Compound & Symmetry & Method & Remark & Result \\
\hline
orthorhombic potassium indium iodide K$_{2}$InI$_{3}$ & Immm & r2SCAN+rVV10 & - & formation energy -1.28 eV/atom \\
tetragonal yttrium iron cobalt silicide YFeCoSi$_{2}$ & I$\bar{4}$m2 & r²SCAN & - & absorption of a small sphere in water (400 to 700 nm) 17 μm²/μm³; absorption of a small sphere in water (700 to 1350 nm) 7.5 μm²/μm³ \\
monoclinic copper chromium oxide CuCr$_{4}$O$_{12}$ & C2 & r2SCAN+U & - & bulk modulus 35 GPa \\
tetragonal Cl$_{2}$Cs$_{2}$F$_{4}$Se & I4/mmm & r2SCAN+rVV10 & - & nearest neighbours (Se–F) 1.94 Å; nearest neighbours (Se–Cl) 2.44 Å; nearest neighbours (Cs–F) 3.27 Å \\
monoclinic BiSbTe$_{3}$ & P2$_{1}$/m & r2SCAN+rVV10 & - & elastic constant (C46) 6.0 GPa \\
trigonal potassium lead copper fluoride K$_{3}$PbCu$_{2}$F$_{9}$ & P$\bar{3}$m1 & r²SCAN & - & net magnetic moment 0.13 μB/atom \\
Cu2NiAsO6 & C2/c & r2SCAN+U & - & gap slope with pressure 3.7 meV/GPa; calculated gap slope with log volume -0.48 eV; calculated least direct gap slope with log volume -0.03 eV; log moment slope with log volume 0.58; hydrostatic bulk modulus 129 GPa \\
Th7Ru3 & P63mc & r²SCAN & metallic, and in good metals electrons carry most of the heat & bulk over shear modulus 3.26; longitudinal sound speed 3.04 km/s; transverse sound speed 1.42 km/s; mean sound speed 1.60 km/s; Debye temperature 158 K; minimum lattice thermal conductivity 0.36 W/(m K) \\
rhombohedral AsCuSbTe & R$\bar{3}$m & r2SCAN+rVV10 & - & states at the Fermi level per eV per atom of its element (Te 5p) 0.79 \\
LuYSi2O7 & C2 & r²SCAN & - & formation energy -3.50 eV/atom \\
rhombohedral ordered Cs$_{0.5}$Rb$_{0.375}$K$_{0.125}$Br & R$\bar{3}$m & r2SCAN+rVV10 & - & field gradient Vzz (Rb) 1.16 ×10²¹ V/m²; field gradient's asymmetry (Rb) 0.39; quadrupole coupling size (Rb) 3.73 MHz; highest NQR line (Rb) 1.91 MHz; field gradient Vzz (K) 0.31 ×10²¹ V/m²; field gradient's asymmetry (K) 0.00 \\
monoclinic calcium gadolinium aluminum oxide CaGdAl$_{3}$O$_{7}$ & P2$_{1}$ & r²SCAN & - & site moments (Gd) 6.88 μB \\
tetragonal Sc$_{3}$Ga$_{2}$ intermetallic & I4/mcm & r²SCAN & - & permittivity at 633 nm (ε1) -2.9; permittivity at 633 nm (ε2) 19 \\
Cs2KPaF8 & I-4m2 & r2SCAN shifted to the HSE06 gap & - & onset of direct absorption at 1 per μm 6.74 eV; calculated onset above band gap 0.01 eV; onset of direct absorption at 10 per μm 6.93 eV; direct absorption at 589 nm 0.00 per μm; efficiency of an ideal solar cell 0.5 μm thick by direct absorption 0.0 % \\
C18H12Cl3OP & P-1 & r2SCAN+rVV10 & - & distance to the next valence band 0.18 eV \\
tetragonal actinium platinum aluminum germanide AcPtAl$_{2}$Ge & I4mm & r²SCAN & - & mean Bader basin volume (Ac) 24.5 Å³; mean Bader basin volume (Pt) 34.7 Å³; mean Bader basin volume (Al) 9.5 Å³; mean Bader basin volume (Ge) 26.7 Å³ \\